DFT results

Crystal	Case	Method	Remark	Result
amorphous gallium-zinc oxide (5:1 Ga:Zn)	O atom (bonded to 2 Ga and 1 Zn; 3.92 Å from the defect) at interstitial H (charge +1; as a hydroxyl; nearest metals Ga at 2.3 Å, Ga at 2.5 Å, Zn at 2.6 Å, Ga at 2.6 Å and Zn at 3.1 Å)	HSE06 on r²SCAN geometries	such values missed their lab check; a learned potential made the glass	¹⁷O NMR quadrupolar coupling parameter C_Q 5.30 MHz
amorphous oxide with a metal composition of In:Ga:Zn = 3:2:1	O atom (bonded to 1 In and 2 Ga; 2.91 Å from the defect) at interstitial H (charge -1; as a hydroxyl; nearest metals In at 2.6 Å, Zn at 2.6 Å, In at 2.7 Å, Ga at 2.8 Å and Ga at 3.0 Å)	LAK on r²SCAN geometries	such values missed their lab check; a learned potential made the glass; it may ionize in a larger cell; metals trap two of the electrons, and in HSE06 such forms are almost never as stable as charge +1	¹⁷O NMR quadrupolar coupling parameter C_Q 3.99 MHz
amorphous oxide with a metal composition of In:Ga:Zn = 1:2:1	O atom (bonded to 1 Ga and 2 Zn; 2.87 Å from the defect) at an O vacancy holding one H (charge +1; as H on metal; the missing O was bonded to 1 In, 1 Ga and 1 Zn; nearest metals Zn at 2.0 Å, Ga at 2.0 Å, In at 2.9 Å, Ga at 3.1 Å and Ga at 3.2 Å)	HSE06 on r²SCAN geometries	such values missed their lab check; a learned potential made the glass	¹⁷O NMR quadrupolar coupling parameter C_Q 5.57 MHz
amorphous indium-gallium oxide (2:1 In:Ga)	O atom (bonded to 3 Ga at 1.86 to 2.07 Å), defect-free quenched configuration #5	r²SCAN with semicore states	such values missed their lab check; a learned potential made the glass	¹⁷O NMR quadrupolar coupling parameter C_Q -4.17 MHz
amorphous In2O3	O atom (bonded to 3 In at 2.03 to 2.09 Å), defect-free, quenched sample 7	r²SCAN with semicore states	such values missed their lab check; a learned potential made the glass; the sign means little, as η is near 1	¹⁷O NMR quadrupolar coupling parameter C_Q 4.54 MHz
amorphous oxide with a metal composition of In:Ga:Zn = 5:1:6	O atom (bonded to 1 In and 3 Zn; to 2 In and 2 Zn without the defect; 2.75 Å from the defect) at interstitial H (charge -1; as a hydroxyl; nearest metals Zn at 2.2 Å, Zn at 2.4 Å, In at 2.5 Å, Zn at 2.7 Å and In at 2.7 Å)	HSE06 on r²SCAN geometries	such values missed their lab check; a learned potential made the glass; it may ionize in a larger cell; metals trap two of the electrons, and in HSE06 such forms are almost never as stable as charge +1	¹⁷O NMR quadrupolar coupling parameter C_Q 1.98 MHz
amorphous In-Ga-Zn oxide (In:Ga:Zn = 2:1:2)	O atom (bonded to 2 In and 1 Zn; 1.98 Å from the defect) at interstitial H (charge +1; as a hydroxyl; nearest metals Zn at 2.4 Å, Zn at 2.5 Å, Zn at 2.5 Å, In at 2.6 Å and In at 3.0 Å)	LAK on r²SCAN geometries	such values missed their lab check; a learned potential made the glass; includes a lasting rearrangement of the glass	¹⁷O NMR quadrupolar coupling parameter C_Q 4.62 MHz
amorphous gallium-zinc oxide (2:1 Ga:Zn)	O atom (bonded to 2 Ga and 1 Zn at 1.80 to 1.93 Å), defect-free quenched configuration #4	r²SCAN with semicore states	such values missed their lab check; a learned potential made the glass	¹⁷O NMR quadrupolar coupling parameter C_Q 5.25 MHz
amorphous indium-gallium oxide (3:1 In:Ga)	O atom (bonded to 3 In and 1 Ga; 3.50 Å from the defect) at an O vacancy (charge +2; the missing O was bonded to 2 In and 1 Ga; nearest metals Ga at 2.3 Å, In at 2.5 Å, In at 2.5 Å, Ga at 2.6 Å and In at 2.9 Å)	LAK on r²SCAN geometries	such values missed their lab check; a learned potential made the glass	¹⁷O NMR quadrupolar coupling parameter C_Q 4.74 MHz
amorphous indium-gallium oxide (1:1 In:Ga)	O atom (bonded to 2 In and 1 Ga; 4.00 Å from the defect) at interstitial H (charge -1; as a hydroxyl; nearest metals In at 2.5 Å, In at 2.5 Å, In at 2.6 Å, In at 2.8 Å and Ga at 3.0 Å)	HSE06 on r²SCAN geometries	such values missed their lab check; a learned potential made the glass; metals trap two of the electrons, and in HSE06 such forms are almost never as stable as charge +1; includes a lasting rearrangement of the glass	¹⁷O NMR quadrupolar coupling parameter C_Q 6.03 MHz
amorphous In-Ga oxide (In:Ga = 1:2)	O atom (bonded to 1 In and 2 Ga; 3.40 Å from the defect) at an O vacancy holding one H (charge -1; as H on metal; the missing O was bonded to 2 In and 1 Ga; nearest metals In at 1.9 Å, In at 1.9 Å, Ga at 1.9 Å, In at 3.3 Å and Ga at 3.5 Å)	DFT-r2SCAN	such values missed their lab check; a learned potential made the glass; metals trap two of the electrons, and in HSE06 such forms are almost never as stable as charge +1	¹⁷O NMR quadrupolar coupling parameter C_Q 5.83 MHz; electric field gradient asymmetry parameter 0.51
amorphous In-Ga oxide (In:Ga = 1:5)	O atom (bonded to 3 Ga; 3.56 Å from the defect) at an O vacancy holding two H (charge +2; as one H on metal and a hydroxyl; the missing O was bonded to 3 Ga; nearest metals Ga at 1.9 Å, Ga at 1.9 Å, Ga at 3.1 Å, Ga at 3.8 Å and Ga at 3.9 Å)	LAK on r²SCAN geometries	such values missed their lab check; a learned potential made the glass	¹⁷O NMR quadrupolar coupling parameter C_Q 5.83 MHz
amorphous Ga2O3	O atom (bonded to 3 Ga; 2.86 Å from the defect) at an O vacancy (charge +2; the missing O was bonded to 3 Ga; nearest metals Ga at 2.4 Å, Ga at 2.5 Å, Ga at 2.7 Å, Ga at 3.1 Å and Ga at 3.7 Å)	DFT-r2SCAN	such values missed their lab check; a learned potential made the glass; includes a lasting rearrangement of the glass	¹⁷O NMR quadrupolar coupling parameter C_Q 6.16 MHz; electric field gradient asymmetry parameter 0.35
amorphous gallium-zinc oxide (1:1 Ga:Zn)	O atom (bonded to 1 Ga and 2 Zn at 1.84 to 1.96 Å) (the lower in coupling of 2 such), defect-free quenched configuration #5	r²SCAN with semicore states	such values missed their lab check; a learned potential made the glass	¹⁷O NMR quadrupolar coupling parameter C_Q 4.92 MHz
amorphous gallium-zinc oxide (1:2 Ga:Zn)	O atom (bonded to 2 Ga and 2 Zn at 1.89 to 2.06 Å), defect-free quenched configuration #3	LAK on r²SCAN geometries	such values missed their lab check; a learned potential made the glass	¹⁷O NMR quadrupolar coupling parameter C_Q -1.38 MHz
amorphous indium-zinc oxide (1:5 In:Zn)	O atom (bonded to 2 In and 2 Zn; 2.97 Å from the defect) at an O vacancy holding one H (charge -1; as H on metal; the missing O was bonded to 2 In and 2 Zn; nearest metals Zn at 1.8 Å, In at 2.3 Å, In at 2.4 Å, Zn at 2.7 Å and Zn at 3.6 Å)	DFT-r2SCAN	such values missed their lab check; a learned potential made the glass; it may ionize in a larger cell; metals trap two of the electrons, and in HSE06 such forms are almost never as stable as charge +1	¹⁷O NMR quadrupolar coupling parameter C_Q 2.16 MHz; electric field gradient asymmetry parameter 0.24